Simulation summary

According to r2SCAN + spin-orbit coupling, Rb2ZrF6 [Cmcm] has a magnitude of the valence-band spin splitting of 0.00 meV, a linear spin-splitting coefficient for holes of 0.00 eV Å, a SOC-induced conduction-band spin splitting of 0.00 meV and a linear spin-splitting coefficient of the conduction band of 0.00 eV Å.